cinnabar-type HgSe, (10$\bar{1}$0) slab, Se termination above Hg | r2SCAN+rVV10 | average surface stress (f$_{xx}$ + f$_{yy}$)/2 (positive in tension) 0.2 N/m
MgO, defect pair of a Ti-on-Mg substitution and a B-on-Mg substitution | HSE (remark: B_Mg–Ti_Mg can rearrange into a lower defect) | total spin moment for q = +3 0 μ_B | total spin moment for q = +2 1 μ_B | total spin moment for q = +1 2 μ_B | total spin moment for q = -1 2 μ_B